Crystal & System & Method & Remark & Result \\
\hline
clean Pt(111) & one impact of a neutral 14.3 eV Xe atom, incident at 45° from the normal, on a line that passes 1.71 Å from Pt at the top and 0.47 Å from Pt at the top, slab at 0 K & r2SCAN molecular dynamics & one trajectory, not a mean & residual kinetic energy of the retained atoms when the run ends at 308 fs 2.52 eV; increase in potential energy at the end of the 308 fs run 2.62 eV; energy lost to the surrounding solid (modeled as damping) by the end of the simulation at 308 fs 1.43 eV \\
clean Cu(111) & one impact of a neutral 15 eV Ar atom, incident along the normal, aimed at a point 0.1 Å from the middle of the widest gap between the top atoms, on a line that passes 1.36 Å from Cu at the top and 1.47 Å from Cu at the top, slab at 0 K & r2SCAN molecular dynamics & one trajectory, not a mean & residual kinetic energy of the retained atoms when the run ends at 217 fs 6.23 eV; increase in potential energy at the end of the 217 fs run 3.00 eV; energy lost to the surrounding solid (modeled as damping) by the end of the simulation at 217 fs 3.51 eV \\
bare W(100) & one impact of a neutral 15 eV He atom, incident along the normal, on a line that passes 1.18 Å from W at the top and 1.79 Å from W at the top, slab at 0 K & r2SCAN molecular dynamics & one trajectory, not a mean & residual kinetic energy of the retained atoms when the run ends at 114 fs 0.59 eV; increase in potential energy at the end of the 114 fs run 0.68 eV; energy lost to the surrounding solid (modeled as damping) by the end of the simulation at 114 fs 0.05 eV \\
graphite(0001) surface & one impact of a neutral 14 eV Ar atom, incident at 60° from the normal, on a line that passes 1.79 Å from C at the top and 1.37 Å from C at the top, slab at 0 K & r2SCAN molecular dynamics & one trajectory, not a mean & residual kinetic energy of the retained atoms when the run ends at 197 fs 2.15 eV; increase in potential energy at the end of the 197 fs run 1.57 eV; energy lost to the surrounding solid (modeled as damping) by the end of the simulation at 197 fs 0.94 eV \\
fluorinated ($\bar{1}$11) facet of m-HfO$_{2}$ carrying 18.3 F per nm² & one impact of a neutral 15 eV Ar atom, incident along the normal, aimed at a point 0.1 Å from the highest Hf atom, on a line that passes 0.54 Å from F 1.8 Å above the top and 0.10 Å from Hf at the top, slab at 0 K & r2SCAN molecular dynamics & the total energy wasn't well conserved; one trajectory, not a mean & residual kinetic energy of the retained atoms when the run ends at 324 fs 4.06 eV; increase in potential energy at the end of the 324 fs run 5.30 eV; energy lost to the surrounding solid (modeled as damping) by the end of the simulation at 324 fs 4.02 eV \\
Si(100)-(2×1):Cl with one Cl per dimer Si atom & one impact of a neutral 35 eV Ar atom, incident along the normal, aimed at a point 0.1 Å from the highest atom, which is Cl, on a line that passes 0.10 Å from Cl 1.9 Å above the top and 0.67 Å from Si at the top, slab at 0 K & r2SCAN molecular dynamics & one trajectory, not a mean & residual kinetic energy of the retained atoms when the run ends at 534 fs 7.69 eV; increase in potential energy at the end of the 534 fs run 15.49 eV; energy lost to the surrounding solid (modeled as damping) by the end of the simulation at 534 fs 11.10 eV \\